| crystal | symmetry | system | method | remark | result | observed |
|---|---|---|---|---|---|---|
| InS | P6₃/mmc, hexagonal | - | PBE | - | DOS near E_F (about ±0.2 eV) 0.326 states/eV per atom; mean Fermi speed 6.700 10⁵ m/s | - |
| TaNbW₂ | F4̄3m, cubic | at 6 GPa | PW91 | - | DOS near E_F (about ±0.2 eV) 0.663 states/eV per atom; mean Fermi speed 7.117 10⁵ m/s | - |
| SbVSe₄ | P6̄m2, hexagonal | -2% isotropic strain within the (0001) plane | PBE+D3(BJ) | - | DOS near E_F (about ±0.2 eV) 0.453 states/eV per atom; spin polarization ratio near the Fermi energy -28.42 %; largest single-site spin moment (m_max) 0.926 Bohr magnetons; E_strain 7.719 meV atom⁻¹; direction-averaged in-plane stress σ_ip (positive for tension) -2.494 GPa | - |
| tetragonal CaSi₂ | - | - | revPBE | - | DOS near E_F (about ±0.2 eV) 0.272 states/eV per atom | - |
| PtSnSe₄ | P3̄m1, trigonal | - | LDA | - | DOS near E_F (about ±0.2 eV) 0.210 states/eV per atom | - |
| Ir2Ni2GeSi | P-6m2 | - | TPSS | - | DOS near E_F (about ±0.2 eV) 0.512 states/eV per atom | - |
| Si₅Ge₂Sn₃ | R3m, rhombohedral | at 1.5 GPa | r2SCAN | doubtful | DOS near E_F (about ±0.2 eV) 0.113 states/eV per atom | - |
| MnVAs₂ | P3̄m1, trigonal | - | r2SCAN | - | DOS near E_F (about ±0.2 eV) 0.550 states/eV per atom; mean Fermi speed 3.543 10⁵ m/s; spin polarization ratio near the Fermi energy 27.83 %; largest single-site spin moment (m_max) 3.404 Bohr magnetons | - |
| TaSTe | P6̄m2, hexagonal | using the ReSTe cell parameters | LDA | - | DOS near E_F (about ±0.2 eV) 0.923 states/eV per atom | - |
| CrB-type WB | - | +1.5% axial strain in the [001] direction | PBEsol | - | DOS near E_F (about ±0.2 eV) 0.394 states/eV per atom; mean Fermi speed 6.661 10⁵ m/s | - |
| HfC | Fm3̄m, cubic | using the TiC cell parameters | PBEsol | - | DOS near E_F (about ±0.2 eV) 0.122 states/eV per atom; G_VRH 292.4 GPa; E_Hill 744.8 GPa; C11 1190 GPa; C12 227.0 GPa; C44 207.0 GPa | unstrained HfC (B1 NaCl, Fm-3m): shear modulus 193 GPa; unstrained HfC (face-centered cubic, Fm-3m): Young's modulus 425 GPa |
| Co₂Si | P6₃/mmc, hexagonal | at 6 GPa | r2SCAN+rVV10 | - | DOS near E_F (about ±0.2 eV) 0.724 states/eV per atom | - |
| delta-NbN | - | - | r2SCAN+rVV10 | - | DOS near E_F (about ±0.2 eV) 0.455 states/eV per atom; mean Fermi speed 8.641 10⁵ m/s | - |
| Mn₂Fe₂Co | Cm, monoclinic | +3.6% isotropic strain within the (001) plane | optB88-vdW | doubtful | DOS near E_F (about ±0.2 eV) 1.528 states/eV per atom; spin polarization ratio near the Fermi energy -9.02 %; largest single-site spin moment (m_max) 1.406 Bohr magnetons | - |
| Sn₂GeC | P4̄m2, tetragonal | - | PBE | doubtful | DOS near E_F (about ±0.2 eV) 0.204 states/eV per atom | - |
| ZrTiVN₃ | P3m1, trigonal | - | PBE | - | DOS near E_F (about ±0.2 eV) 0.499 states/eV per atom | - |
| CSi₇ | Cm, monoclinic | - | GFN1-xTB (tight binding) | - | DOS near E_F (about ±0.2 eV) 0.113 states/eV per atom | - |
| Cu3Au-type MnNi₃ | - | - | PBEsol | - | DOS near E_F (about ±0.2 eV) 1.025 states/eV per atom; mean Fermi speed 2.383 10⁵ m/s; spin polarization ratio near the Fermi energy -0.29 %; largest single-site spin moment (m_max) 3.138 Bohr magnetons | ordered moment 3.18 μB (for Mn, ordered alloy, average Mn moment) |
| NbSSe | - | sheet, +1.5% biaxial strain in its plane | GFN1-xTB (tight binding) | - | DOS near E_F (about ±0.2 eV) 1.562 states/eV per atom; E_strain 3.399 meV atom⁻¹; mean in-plane stress (σ_xx + σ_yy)/2 (negative in compression) 1.023 N/m | - |
| TaSnS₄ | P6̄m2, hexagonal | - | LDA | - | DOS near E_F (about ±0.2 eV) 0.482 states/eV per atom | - |
| GeSi₇ | R3, rhombohedral | -1.5% isotropic strain within the (0001) plane | PBE | doubtful | DOS near E_F (about ±0.2 eV) 0.114 states/eV per atom | - |
| WPF | P6̄m2, hexagonal | at 1 GPa | LDA | - | DOS near E_F (about ±0.2 eV) 0.875 states/eV per atom | - |
| FeNi | Pm3̄m, cubic | - | LDA | - | DOS near E_F (about ±0.2 eV) 1.647 states/eV per atom; mean Fermi speed 2.464 10⁵ m/s; spin polarization ratio near the Fermi energy -79.67 %; largest single-site spin moment (m_max) 2.594 Bohr magnetons | Fe0.5Ni0.5 (alloy, Fm-3m): ordered moment 2.6 μB (for Fe, neutron diffraction and magnetometry) |
| W₃Mo₅ | C2/m, monoclinic | applied [001]–[010] shear of +4.5% | PBEsol | - | DOS near E_F (about ±0.2 eV) 0.537 states/eV per atom; E_strain 14.99 meV atom⁻¹; stress in shear 6.867 GPa | - |